Computed values

Task: estimate the PBEsol with a finer k-mesh on r²SCAN+rVV10 geometries result for a wurtzite-phase Al₀.₆₇Sc₀.₃₃N(0001) layer between two platinum (111) contacts held at the same potential (8 cation planes thick, ordered alloy with zigzag chains of the rarer cation, fcc Pt strained to fit the film, abrupt single-domain model, with Mo in place of the metal of the electrode's first plane at its top interface, polarized away from the top interface) (remark: the same calculation in HSE06 missed its lab check; an electrode reconstructed).
Answer: electron barrier (interface that the polarization points away from) 0.59 eV, electron barrier (interface that the polarization points toward) 1.95 eV, hole barrier (interface that the polarization points away from) 2.33 eV and hole barrier (interface that the polarization points toward) 0.98 eV

Task: estimate the PBEsol ΔSCF on r²SCAN+rVV10 geometries result for a surface O atom (bonded to H and 2 Hf; donating an H bond to F; 0.2 Å below the adsorbate-free surface's top heavy atom) beside reacted F2 (split into 2 × F (on Hf)) on OH-terminated m-HfO₂(001) (7.6 bridging OH nm⁻²) (coverage 0.95 per nm²) (remark: its lab check passed, but had no case like this; other products may be lower).
Answer: core-level O 1s binding energy (from the vacuum level of the adsorbate-free surface, calibrated to one measured line) 536.73 eV and core-level O 1s binding-energy shift (relative to the substrate's own line) 1.32 eV

Q: What does r²SCAN ΔSCF on HSE06 geometries give for an O atom (bonded to 3 Hf at 1.98 to 2.16 Å; 1.6 Å from the defect's centre; 0.9 Å into the amorphous HfO2 from the SiO2/HfO2 interface nearest the channel's upper face) at an O vacancy (charge 0; 1.6 Å into the amorphous HfO2 from the SiO2/HfO2 interface nearest the channel's upper face) in a stack of HfO₂/SiO₂/Si(001) (remark: atoms' shifts narrowly missed their lab check; one small model of the interface; atoms move off their sites; the defect has rebonded away from its first site; without the defect, a final state kept from drawing electrons into an empty level)?
A: The core-level O 1s binding-energy shift (relative to the same atom without the defect) is -0.69 eV.

Q: What does DD-r²SCAN give for a B atom occupying a Si lattice site complexed with a Si-on-N antisite defect in β-Si₃N₄ (on the N site with 3 Si neighbours at a mean 1.73 Å, net spin 1 μB at charge +1 and 0 μB at charge 0) (remark: the same atoms are lower as another defect; from an extrapolated curve; such barriers missed their lab check, and real ones can be far lower)?
A: The classical capture barrier from the configuration-coordinate curves (hole capture at charge 0) is 0.54 eV.

Q: What does r²SCAN+rVV10 on rev-vdW-DF2 geometries give for an ordered monolayer of the sulfonic acid C4H10O3S (R-SO3H → RSO3* + ½ H2, R = butyl) on unmodified TiN (100) surface (3.2 molecules per nm², 2 per cell) (remark: this kind of calculation missed its lab check; such changes were mostly too negative)?
A: The change in work function on coating is 1.00 eV.

Task: estimate the LDA result for P21/c HfO₂ co-doped with 6.25% Y and 6.25% Gd on the cation sublattice, charge-compensated by vacancies on 3.12% of O sites (stress-free, one quasi-random Hf28Y2Gd2O62 cell) (remark: not checked against measurements).
Answer: energy relative to the polar Pca21 phase -21.0 meV per formula unit

Q: What does PBEsol give for rock salt Al0.67Sc0.33N with Zn on 2.08% of the cation sites and Hf on 2.08% of the cation sites (stress-free, one quasi-random Al30Sc16HfZnN48 cell) (remark: not checked against measurements)?
A: The lattice constant a is 4.230 Å.

Task: estimate the HSE06 result for C replacing Si near the SiO₂/4H-SiC interfaces on both polar faces (model 3) (1.7 Å into the amorphous SiO2 from interface 1, the Si face, (0001), of 4H-SiC against SiO2, at a site bonded to 4 O) (remark: one site in one model).
Answer: net spin moment (charge state 0) 0.00 μB, length of the C atom's shortest bond, to O (charge state 0) 1.361 Å and intrinsic atomic orbital (IAO) charge of the C atom (charge state 0) 0.79 e

Task: estimate the LAK on r²SCAN geometries result for a Zn atom (neighbours O at 1.98, 1.99, 1.99 and 2.08 Å; H at 1.83 Å; nearest metal Zn at 2.91 Å; 1.83 Å from the defect) at interstitial H (charge -1; as H on metal; nearest metals Zn at 1.8 Å, In at 1.9 Å, In at 2.3 Å, Zn at 2.8 Å and Zn at 3.2 Å) in amorphous indium-zinc oxide (1:2 In:Zn) (remark: such values missed their lab check; a learned potential made the glass; usually not the lowest form at this charge; includes a lasting rearrangement of the glass).
Answer: quadrupole coupling C_Q of ⁶⁷Zn -13.3 MHz and field-gradient asymmetry η 0.71

Task: estimate the rev-vdW-DF2//r²SCAN+rVV10 result for the reaction HF(g) → HF(surface, split or whole) on asymmetric-dimer Si₀.₅Ge₀.₅(100)-p(2×2) dosed from the pristine state to 6.5 adsorbed HF per nm² (1.23 nm² cell) (remark: r2SCAN+rVV10 missed its lab check on metals; a rebuilt layer, which a real surface needn't reach; one random arrangement of the alloy).
Answer: mean reaction energy (from zero up to this coverage) -1.91 eV and mean reaction energy (from 4.9 per nm² up to this coverage) -1.44 eV

Q: What does binary-encounter-Bethe (BEB) theory on G0W0 levels//ωB97X-D3(BJ) give for gaseous SbH2(NHMe) (name: dihydrido(methylamido)antimony) (remark: not checked against measurements)?
A: The electron-impact ionization rate coefficient (Maxwellian electrons, kT = 2 eV) is 4.7e-16 m³/s, the electron-impact ionization rate coefficient (Maxwellian electrons, kT = 3 eV) is 3.4e-15 m³/s, the electron-impact ionization rate coefficient (Maxwellian electrons, kT = 5 eV) is 1.9e-14 m³/s and the electron-impact ionization rate coefficient (Maxwellian electrons, kT = 10 eV) is 9e-14 m³/s.

Q: What does ωB97M-V/SMD//B3LYP-D4 give for the breaking of the Si-O bond in a cluster model of SiO₂, Si(OH)₂F-OSi(OH)₃, on reaction with F⁻ in the aqueous phase (6 further explicit waters, etchant at 1 mol/L, associative path) (remark: this method missed its lab check)?
A: The Gibbs energy barrier at 25 °C (largest rise from the reactants or any minimum reached first) is 60.2 kJ/mol, the log10 of the Eyring rate per bond in s⁻¹ (25 °C, 1 mol/L of etchant) is 2.3 and the log10 of the second-order Eyring rate constant per bond in L mol⁻¹ s⁻¹ (25 °C, dilute limit) is 5.9.

Q: What does rev-vdW-DF2 give for the reaction Rh(EtCp)(CO)2* → Rh(EtCp)(CO)* + CO* on Rh(111) precovered with 7.6 CO per nm² (1.57 nm² cell) (remark: this method missed its lab check on clean surfaces' barriers; any barrier to entering the layer is left out)?
A: The energy of the transition state relative to the gas-phase reactant is -2.91 eV.

Task: estimate the r2SCAN result for a Ga atom (bonded to 5 O; to 4 O without the defect; 3.44 Å from the defect) at an O vacancy holding two H (charge 0; as two H on metals; the missing O was bonded to 2 Ga and 1 Zn; nearest metals Ga at 1.8 Å, Zn at 2.0 Å, Ga at 2.8 Å, Zn at 3.2 Å and Zn at 3.3 Å) in amorphous Ga-Zn oxide (Ga:Zn = 1:5) (remark: such values missed their lab check; a learned potential made the glass; includes a lasting rearrangement of the glass; the sign means little, as η is near 1).
Answer: quadrupole coupling C_Q of ⁷¹Ga 7.4 MHz and field-gradient asymmetry η 0.94

Task: estimate the PBEsol result for the band of the C-H stretch of CH2 bonded to C and N (the higher in wavenumber of 2 such; one mode per cell) at the reacting site after the step O-H* + SiMe3(NEt2) → O-SiMe2(NEt2)* + CH4 on α-cristobalite SiO2(101) with 4.9 single silanols per nm² (1.6 nm² cell) (remark: not checked against measurements; the product may have lower forms).
Answer: infrared intensity (per cell, field normal to the surface) 0.5 km/mol

Task: estimate the B3LYP-D4/C-PCM result for the reaction intermediate for aqueous wet-etch cleavage of the In-P bond in In(OH)₂(H₂O)-PH₂, a cluster representing InP, by acid hydrolysis with H₃O⁺ (6 further explicit waters, etchant at 1 mol/L, hydrolysis; at this point: with the bond whole and no new group other than water on the metal).
Answer: In-P distance (bond to the leaving group) 2.723 Å

Q: What does r2SCAN give for a Mn atom occupying a Ti lattice site in rutile TiO₂ (net spin 3 μB at charge 0 and 4 μB at charge -1) (remark: depends on the cell's size; the host also self-traps holes; such barriers missed their lab check, and real ones can be far lower)?
A: The classical capture barrier from the configuration-coordinate curves (hole capture at charge -1) is 0.10 eV and the Marcus capture barrier (hole capture at charge -1) is 0.13 eV.

Q: What does DD-r²SCAN + one-dimensional multiphonon theory with HSE06 coupling give for a Zn atom occupying a Ga lattice site complexed with a Ga vacancy in GaN (net spin 3 μB at charge -1 and 2 μB at charge -2) (remark: the spin is unsure; the pair isn't bound at some charges; from an extrapolated curve; other routes probably dominate; such values missed their lab check badly, and real capture can be far faster)?
A: The direct multiphonon capture cross-section at 300 K (electron capture at charge -1) is 7.5e-24 cm².

Q: What does RPBE//r²SCAN+rVV10 give for the etch step *Al + *NH + HF(g) + HF(g) → *Al-F + *NH-H + HF(g) (HF splitting its H-F bond over Al and NH, with a second HF as the proton's relay) on (101̄0)-oriented AlN with one Al–OH bond per surface Al and one N–H bond per surface N (0.93 nm² cell) (remark: not checked against measurements; a higher saddle may lie on the way; other bonds change too; the saddle covers only a later part of the step; the saddle covers only part of the step; the surface is metastable, as it has a lower form)?
A: The reverse barrier (from the adsorbed products) is 0.02 eV.

Q: What does r²SCAN+rVV10 give for a C atom (bonded to 3 H and O) of intact adsorbed Hf(MeCp)2Me(OMe) on clean Ru(0001) surface (coverage 0.63 per nm²) (remark: partly dissociated, with a bond stretched by over 18%; at best metastable, as a reacted form is lower)?
A: The shortest bond length C-H is 1.09 Å, the longest bond length C-H is 1.10 Å, the bond length C-O is 1.41 Å and the height above the adsorbate-free surface's top heavy atom is 2.9 Å.

Task: estimate the HSE06 on r²SCAN geometries result for InAlP₂ in the P-4m2 structure with 6.25% substitution of Al by Zn (6.8×10²⁰ cm⁻³) (ordered alloy, periodic array of neutral dopants, at the undoped r2SCAN lattice, no spin-orbit coupling) (remark: not checked against measurements).
Answer: energy of the conduction valley at 0.21 of the way from Γ to Z relative to the band edge (undoped host) 0.136 eV, change on doping in the energy of the conduction valley at 0.21 of the way from Γ to Z relative to the band edge -0.012 eV, energy of the conduction valley at R relative to the band edge (undoped host) 0.327 eV and change on doping in the energy of the conduction valley at R relative to the band edge -0.027 eV

Q: What does HSE06 on r²SCAN geometries give for an In atom (bonded to 4 O and 1 H; to 5 O without the defect; 2.00 Å from the defect) at an O vacancy holding one H (charge +1; as H on metal; the missing O was bonded to 2 In and 1 Zn; nearest metals Zn at 1.9 Å, In at 2.2 Å, In at 2.5 Å, Zn at 3.2 Å and In at 3.2 Å) in amorphous indium-zinc oxide (5:1 In:Zn) (remark: such values missed their lab check, which had only other elements; a learned potential made the glass)?
A: The quadrupole coupling C_Q of ¹¹⁵In is -213 MHz.

Q: What does LAK on r²SCAN geometries give for an O atom (bonded to 2 In and 1 Ga; 3.65 Å from the defect) at interstitial H (charge -1; as a hydroxyl; nearest metals Ga at 2.4 Å, In at 2.5 Å, Ga at 2.5 Å, Zn at 2.6 Å and Zn at 2.6 Å) in amorphous 5:1:6 indium-gallium-zinc oxide (remark: such values missed their lab check; a learned potential made the glass; it may ionize in a larger cell; metals trap two of the electrons, and in HSE06 such forms are almost never as stable as charge +1; includes a lasting rearrangement of the glass)?
A: The quadrupole coupling C_Q of ¹⁷O is -4.92 MHz.

Task: estimate the HSE06 result for As-vacancy defect near the interface between HfO₂ and GaAs(110) (5.0 Å into the GaAs from interface 1, the upper (110) face of GaAs against HfO2, at a site bonded to 4 Ga) (remark: one site in one model; this method missed its lab check).
Answer: effective correlation energy U (charge +2) -0.42 eV, effective correlation energy U (charge +1) 1.10 eV and effective correlation energy U (charge 0) -0.08 eV

Q: What does RPBE//rev-vdW-DF2 give for SiHCl₃* → SiHCl₂* + Cl* on the Si-terminated CoSi₂(111) surface with 1.8 PF₃/nm² preadsorbed (1.12 nm² cell) (remark: not checked against measurements)?
A: The reaction energy (each species adsorbed separately) is -0.28 eV.

Task: estimate the r2SCAN result for a Zn atom (neighbours O at 1.95, 1.97, 2.06 and 2.16 Å; nearest metal Zn at 2.55 Å; 3.5 Å from the defect) at an O vacancy holding one H (charge 0; as H on metal; the missing O was bonded to 1 In and 3 Zn; nearest metals Zn at 1.7 Å, Zn at 2.0 Å, Zn at 2.2 Å, In at 2.7 Å and Zn at 3.2 Å) in amorphous In-Zn oxide (In:Zn = 1:5) (remark: not checked against measurements; a learned potential made the glass; the isotropic part lacks core polarization).
Answer: isotropic ⁶⁷Zn hyperfine coupling 23.0 MHz, principal ⁶⁷Zn hyperfine value (smallest in size) 17.1 MHz, principal ⁶⁷Zn hyperfine value (middle in size) 22.2 MHz and principal ⁶⁷Zn hyperfine value (largest in size) 29.6 MHz

Task: estimate the r2SCAN result for ZnS, layered hexagonal, buckling suppressed by constraint, Cd dopant on 8.33% of cation sites (stress-free, one quasi-random Zn44Cd4S48 cell) (remark: not checked against measurements).
Answer: lattice constant a 3.969 Å and lattice constant c 5.968 Å

Task: estimate the r2SCAN result for an extra Ar atom in amorphous WSi2 (in one cell, at the highest saddle of the easiest endless path, with nearby atoms W 2.53, Si 2.72, Si 2.76, W 2.78 Å away) (remark: a learned potential made the glass).
Answer: Bader charge of Ar -0.17 e, rough partial volume of Ar 35.4 Å³ and largest displacement of a host atom (one of Si) 2.43 Å

Q: What does HSE06-D3(BJ)//r²SCAN+rVV10 give for the reaction Cu(NH2)2* → Cu vacancy + Cu(NH2)2(g) at a top Cu atom (originally bonded to 4 Cl) on CuCl₂ (001) (1.67 nm² cell) (remark: not checked against measurements; a lower magnetic state may exist; another spin state is close in energy; its electronic state is in doubt)?
A: The desorption energy of the etch product is 3.84 eV.

Q: What does r2SCAN give for S diffusion along the coincidence interface of Rh(111) with TiN(001) (matched at 16:11 surface cells, rotated by 4.3°, TiN strained by 2.4% and -0.8%) (remark: this method missed its lab check; an idealized interface)?
A: The energy of the substitutional S above the most stable state of S there is 0.00 eV, the energy of the pair of substitutional S and a vacancy on Rh sites above the most stable state of S there is 0.40 eV and the energy of the S interstitial or interstitialcy above the most stable state of S there is 0.75 eV.

Task: estimate the r²SCAN on HSE06 geometries result for a Mo atom occupying a Si lattice site in 4H-SiC (4H polytype, charge -1, spin 3/2, on the quasi-cubic site of Si, about Cs symmetry, nucleus: Si with 4 C at 1.85 to 1.89 Å, 3.11 Å from the atom with the most spin, mean of 2 alike) (remark: the isotropic part lacks core polarization).
Answer: isotropic ²⁹Si hyperfine coupling a -27.8 MHz and axial ²⁹Si hyperfine coupling b (A∥ = a + 2b) -1.03 MHz

Task: estimate the PBEsol result for niobium atoms randomly occupying copper lattice sites in Cu [Fm3̄m, No. 225] (2.9 per 100 lattice sites).
Answer: density of states at the Fermi level 0.35 states/(eV atom)